First-principles data

Hf in P6_3/mmc, no. 194, F in an interstitial position, under 1 bar each of HF and H2, if no compound forms / RPBE on rescaled r²SCAN geometries (remark: not checked against measurements; beyond the dilute limit, so only a formal value) / log₁₀ solubility of F (F/host atomic ratio) at 100 °C 0.5 / log₁₀ solubility of F (F/host atomic ratio) at 400 °C -1.7
Ti5Si3 in P6_3/mcm, no. 193, F in an interstitial position, under 1 bar of F2, if no compound forms / r²SCAN+rVV10 on rescaled r²SCAN geometries (remark: not checked against measurements; beyond the dilute limit, so only a formal value) / log₁₀ solubility of F (F/host atomic ratio) at 100 °C 53.9 / log₁₀ solubility of F (F/host atomic ratio) at 400 °C 27.8 / log₁₀ solubility of F (F/host atomic ratio) at 800 °C 15.7
RuO2 in P4_2/mnm, no. 136, F in an interstitial position, under 1 bar of F2, if no compound forms / r²SCAN+rVV10 on rescaled r²SCAN geometries (remark: not checked against measurements; run without spin, though r2SCAN would give the crystal moments) / log₁₀ solubility of F (F/host atomic ratio) at 100 °C -25.3 / log₁₀ solubility of F (F/host atomic ratio) at 400 °C -15.8 / log₁₀ solubility of F (F/host atomic ratio) at 800 °C -11.2